Calculations on NMe3 adsorbed on TiN(111), with a full layer of O in the places of the next N, and H on one O in three (undissociated, 1.08 molecules/nm²) with r²SCAN+rVV10 (remark: an idealized termination) yield a shortest bond from adsorbate N to surface H of 1.16 Å, a shortest hydrogen bond (N-H···O, from the adsorbate's H to the acceptor) of 1.31 Å, a largest change in C-N bond length on adsorption of 0.024 Å and a largest change in C-H bond length on adsorption of -0.013 Å.